Computed values

According to rev-vdW-DF2, CHCHCHCHCHCO on Rh(100) has a shortest interfacial C–Rh bond, adsorbate C to surface Rh of 1.98 Å, a shortest interfacial H–Rh bond, adsorbate H to surface Rh of 1.92 Å, a shortest interfacial O–Rh bond, adsorbate O to surface Rh of 2.17 Å, a longest carbon-carbon bond length in the adsorbate of 1.46 Å, a C–H bond length in the adsorbate of 1.15 Å and a C–O bond length in the adsorbate of 1.34 Å.